Computed values

## HfZrCN(10-11) (R3m, No. 160), top layer Zr, then C
r2SCAN results
WF: 3.09 eV